DFT results

Calculations on Cs3NaHg2Cl8 (space group P-3m1) with r2SCAN+rVV10 yield a hole effective mass mh* in the (001) plane of 2.4 m_0 and a mh* (∥ c) of 17 m_0. Calculations on C7H4N2F2 (space group P-1) with r2SCAN+rVV10 yield a mh at 8° to the (100) plane normal of 12 m_0 and a hole effective mass at 7 degrees from the crystallographic c direction of 47 m_0.